EAM (force field) gives tetragonal PtAgCu2 (No. 119) a Hill-averaged shear modulus GH of 42.21 GPa, an aggregate Young's modulus Y (VRH) of 115.0 GPa, a C11 of 158.3 GPa, a C12 of 123.6 GPa, a C13 of 126.6 GPa and a C33 of 181.1 GPa.
DFT-PBE gives HfZrN2 (P-6m2) a calculated Eg of 0.0 eV.